DFT results

Formula	System	Functional	Remark	Result
Si(110), with one H on each top Si atom	band of the Si-H stretch of SiH bonded to three Si (5 modes per cell) at the reacting site before the step Si-H* + MoO2Cl2 → Si-MoO2Cl* + HCl, 1.3 nm² cell	DFT-PBEsol	-	ω_harm (intensity-weighted mean) 2083 cm-1
low-cristobalite SiO2(101) (single-silanol coverage: 4.9 nm⁻²)	band of the bend of OH bonded to Si (the highest in wavenumber of 3 such; one mode per cell) at the reacting site before the step Hf-O-H* + HfCl4 → Hf-O-HfCl3* + HCl (earlier: HfCl4 binds at O-H and loses Cl as HCl, then H2O replaces the grafted group's Cl with OH, releasing HCl (three times)), lateral cell size 1.6 nm²	r2SCAN+rVV10	such values missed their lab check in r2SCAN+rVV10	harmonic normal-mode frequency 1088 cm-1; harmonic wavenumber ν̃ of the deuterated analogue (D instead of H) 808 cm-1